First-principles data

1. Bi2PdO4 (P4/ncc): r²SCAN m_e* (∥ ab) 0.69 m₀, electron effective mass m_e* along the c direction 0.67 m₀
2. Ta4Rh5Zn (P4/mmm): r²SCAN perceptual lightness L* 80, CIE 1976 a* coordinate -2, CIELAB b* 2, C* 3
3. triclinic C₁₂H₁₇BrO₂ (No. 2): r2SCAN+rVV10 electric field gradient V_zz at Br 72.9 ×10²¹ V/m², η_Q(Br) 0.04, magnitude of e²qQ/h at the Br site 544 MHz, highest Br NQR frequency 272 MHz
4. half-Heusler HfIrAs: HSE06 calculated lowest direct bandgap 0.15 eV, calculated band gap including spin-orbit coupling 0.00 eV
5. monoclinic Y₆GeBi₂Te₃ (No. 12): r2SCAN+rVV10 density of states at the Fermi level 0.33 per eV per atom
6. orthorhombic Ti₃Pd₂Al₃ (No. 71): r²SCAN ω_p 2.53 eV, √⟨v_F²⟩ 2.77 ×10⁵ m/s, resistivity–mean free path product (ρλ) 23.4 ×10⁻¹⁶ Ω m², plasma frequency along the direction where it is lowest 2.06 eV, maximum plasma frequency 3.12 eV, ρλ product along the best axis 15.9 ×10⁻¹⁶ Ω m²
7. rhombohedral Li₃Sc₃TiSe₈ (No. 166): r2SCAN shifted to the HSE06 gap refractive index extrapolated to infinite wavelength 2.85, high-frequency relative permittivity 8.12, n at 589 nm 3.17, Δn (long-wavelength limit) 0.365, birefringence at 589 nm 0.412, photon energy hν at the 1 per micron onset of direct absorption 1.41 eV
8. BaAuIn2Al (I4mm): r²SCAN average volume of barium atoms by Bader partitioning 27.2 Å^3, average volume of gold atoms by Bader partitioning 31.7 Å^3, average volume of indium atoms by Bader partitioning 26.7 Å^3, average volume of aluminum atoms by Bader partitioning 18.1 Å^3